r²SCAN run on YSc2Fe4Ni2Si6 in I4/mmm, #139 finished: crystallographic density Dx = 5.23 g cm⁻³, decomposition energy (negative if stable) = 35 meV/atom, cohesive energy = 5.18 eV atom⁻¹, density of states at the Fermi level = 0.39 per eV per atom
r²SCAN+U run on V2O3 in Pbcn finished: crystallographic density Dx = 5.06 g cm⁻³ [measured: V2O3 (R-3c): density = 4.87 g/cm³ (293 K)]
r²SCAN+U+rVV10 run on CuSiO3 in P4/m finished: crystallographic density Dx = 3.30 g cm⁻³, decomposition energy (negative if stable) = 69 meV/atom
r²SCAN+U run on Zn2Ni2O3(O2) in P6_3/mmc, #194 finished: crystallographic density Dx = 6.31 g cm⁻³, decomposition energy (negative if stable) = 167 meV/atom
r²SCAN+rVV10 run on Si2O3NH in I-42d finished: crystallographic density Dx = 1.70 g cm⁻³, decomposition energy (negative if stable) = 46 meV/atom, cohesive energy = 5.83 eV atom⁻¹
r²SCAN run on ThFeC2 in Cc, #9 finished: crystallographic density Dx = 9.76 g cm⁻³, cohesive energy = 6.71 eV atom⁻¹
r²SCAN run on InGeSi in C2/m, #12 finished: crystallographic density Dx = 5.02 g cm⁻³, cohesive energy = 3.63 eV atom⁻¹, density of states at the Fermi level = 0.18 per eV per atom
r²SCAN run on PdRu2O4 in Pmn2_1, #31 finished: crystallographic density Dx = 7.44 g cm⁻³, decomposition energy (negative if stable) = 232 meV/atom, cohesive energy = 4.80 eV atom⁻¹, density of states at the Fermi level = 0.44 per eV per atom
r²SCAN run on Zr3Be4B4 in I4/mmm, #139 finished: crystallographic density Dx = 5.04 g cm⁻³, decomposition energy (negative if stable) = 182 meV/atom, cohesive energy = 5.71 eV atom⁻¹, density of states at the Fermi level = 0.39 per eV per atom
r²SCAN run on Be2B2O5 in P2_1, #4 finished: crystallographic density Dx = 3.10 g cm⁻³, cohesive energy = 6.42 eV atom⁻¹
r²SCAN+U run on LaAcCu2O6 in R32, #155 finished: crystallographic density Dx = 8.28 g cm⁻³, decomposition energy (negative if stable) = 14 meV/atom
r²SCAN+U run on Na2FeO3 in Cc, #9 finished: crystallographic density Dx = 3.60 g cm⁻³, decomposition energy (negative if stable) = 22 meV/atom
r²SCAN+rVV10 run on SbSiTe4 in P-1 finished: crystallographic density Dx = 5.36 g cm⁻³, decomposition energy (negative if stable) = 75 meV/atom, cohesive energy = 2.98 eV atom⁻¹
r²SCAN+rVV10 run on BiGeNbSe6 in C2/c, #15 finished: crystallographic density Dx = 5.77 g cm⁻³, decomposition energy (negative if stable) = 56 meV/atom, cohesive energy = 3.80 eV atom⁻¹
r²SCAN run on Ti3C in P6_3/mcm, #193 finished: crystallographic density Dx = 4.41 g cm⁻³, decomposition energy (negative if stable) = 161 meV/atom, cohesive energy = 5.82 eV atom⁻¹, density of states at the Fermi level = 0.87 per eV per atom
r²SCAN+rVV10 run on TiP2 (titanium diphosphide) in Pnma, #62 finished: crystallographic density Dx = 4.31 g cm⁻³, cohesive energy = 4.92 eV atom⁻¹, density of states at the Fermi level = 0.198 per eV per atom [measured: TiP2 (phase not stated): density = 4.272 g/cm³ (X-ray)]
r²SCAN run on Y2Ga3Ge4 in C2/m, no spin finished: crystallographic density Dx = 6.20 g cm⁻³, cohesive energy = 4.06 eV atom⁻¹, density of states at the Fermi level = 0.195 per eV per atom
r²SCAN run on TaNb2O5 in R-3m finished: crystallographic density Dx = 7.49 g cm⁻³, decomposition energy (negative if stable) = 373 meV/atom, cohesive energy = 6.73 eV atom⁻¹, density of states at the Fermi level = 0.28 per eV per atom
r²SCAN run on In3C2 in P321, #150 finished: crystallographic density Dx = 5.84 g cm⁻³, cohesive energy = 4.44 eV atom⁻¹, density of states at the Fermi level = 0.32 per eV per atom
r²SCAN+rVV10 run on NH4CrI3 in Cc finished: crystallographic density Dx = 4.00 g cm⁻³, decomposition energy (negative if stable) = 20 meV/atom, cohesive energy = 2.98 eV atom⁻¹
r²SCAN run on WMo2N in R-3m, #166 finished: crystallographic density Dx = 12.30 g cm⁻³, decomposition energy (negative if stable) = 303 meV/atom, cohesive energy = 5.98 eV atom⁻¹, density of states at the Fermi level = 0.77 per eV per atom
r²SCAN+rVV10 run on Cr2GeTe3 in P2_1/m, #11 finished: crystallographic density Dx = 6.11 g cm⁻³, decomposition energy (negative if stable) = 59 meV/atom, cohesive energy = 3.50 eV atom⁻¹, density of states at the Fermi level = 0.30 per eV per atom
r²SCAN run on CuAlMo2N4 in R-3m, #166 finished: crystallographic density Dx = 7.02 g cm⁻³, cohesive energy = 5.40 eV atom⁻¹
r²SCAN run on LiCoRuO4 in Imma, #74 finished: crystallographic density Dx = 5.40 g cm⁻³, decomposition energy (negative if stable) = 105 meV/atom, cohesive energy = 4.83 eV atom⁻¹, density of states at the Fermi level = 0.31 per eV per atom